DFT results

[HSE06 ΔSCF] amorphous Al2O3 layer on beta-Ga2O3(-201), O atom (bonded to 3 Al at 1.75 to 1.87 Å; 3.0 Å from the defect's centre; 3.4 Å into the amorphous Al2O3 from the interface) at an O vacancy (charge +2; 5.4 Å into the amorphous Al2O3 from the interface) in a stack (remark: atoms' shifts narrowly missed their lab check; one small model of the interface; the glass has partly ordered; includes a wider rearrangement of the stack; atoms move off their sites; includes this model's interface dipole): core-level O 1s binding-energy shift (relative to the mean line inside the β-Ga2O3 without the defect) = 0.99 eV
[RPBE-D3//r2SCAN+rVV10] Ta(NMe2)5 adsorbed on bare β-Ga2O3(010), coverage 0.73 per nm², reacted: split into TaC8H24N4 (on Ga and O) and C2H6N (on Ga), 1 Ta-N bond opened (remark: not checked against measurements; the surface is metastable, as it has a lower form; other products may be lower): ΔE_ads, reactive, from the gas phase (exothermic < 0) = -4.32 eV
[r2SCAN ΔSCF on r2SCAN+rVV10 geometries] pristine molybdenum (110) substrate, surface Mo atom (bonded to 10 Mo, and to Ti of the adsorbate; level with the adsorbate-free surface's top heavy atom; one of 2 alike) beside the adsorbed product of the step TiCl2* → TiCl* + Cl* (earlier: TiCl4 dissociates at its bond to Cl, then the fragment gives Cl to the face), adsorbate coverage of 0.89 per nm² (remark: its lab check passed, but had no case like this; the product may have lower forms): EB(Mo 3d5/2) (EF = 0, calibrated to one experimental line) = 227.50 eV, ΔEB(Mo 3d5/2) relative to the substrate line = -0.40 eV, initial-state component of the Mo 3d5/2 binding energy shift with respect to the substrate line = -0.40 eV, ΔBE_final(Mo 3d5/2) vs. substrate peak = 0.00 eV
[r2SCAN+rVV10] Ag(111) + 20.8 Cl/nm² (adsorbed on the bare surface), reaction Cl(g) → Cl(surface), periodic surface cell, 0.86 nm² in area (remark: this method missed its lab check; a rebuilt layer, which a real surface needn't reach): integral reaction energy at this coverage, averaged from zero coverage = -2.72 eV
[rev-vdW-DF2] the reaction RuCl4(g) + 4/3 SiH3CH3(g) → Ru(s) + 4/3 SiCl3CH3(g) + 2 H2(g) (remark: this method missed its lab check, putting depositions too far uphill): reaction energy without zero-point or thermal corrections = -5.41 eV, Gibbs free energy change at 200 °C for gaseous reactants and products each at 1 bar = -5.75 eV, Gibbs free energy change at 300 °C for gaseous reactants and products each at 1 bar = -5.81 eV, Gibbs free energy change at 400 °C for gaseous reactants and products each at 1 bar = -5.88 eV
[r2SCAN+rVV10] hydroxylated m-ZrO2(-111) with 4.5 × 10¹⁴ bridging OH/cm², reaction O-H* + RuCp2 → O-Ru(C5H5)* + CpH (RuCp2 = bis(cyclopentadienyl)ruthenium), 1.33 nm² of surface per supercell (remark: this method missed its lab check on barriers): barrier height measured from the adsorbed state = 2.03 eV, ETS − E(separated reactants) = 1.15 eV
[rev-vdW-DF2 on r2SCAN+rVV10 geometries] single rhodium adatom on suspended monolayer MoS2 (1H polytype) without defects (remark: not checked against measurements): through-sheet diffusion barrier from where the atom lands = 4.01 eV
[PBEsol on rescaled r2SCAN geometries] AlRh [No. 221], freestanding [110]-oriented nanowire, 0.57 nm in diameter,, 8 atoms per unit cell, composition Al4Rh4, T = 300 K, transport along the wire axis (remark: not checked against measurements): ballistic conductance at E − EF = -0.2 eV = 4.81 G₀, ballistic conductance at E − EF = -0.1 eV = 4.25 G₀, ballistic conductance at E − EF = +0.1 eV = 3.97 G₀, ballistic conductance at E − EF = +0.2 eV = 4.02 G₀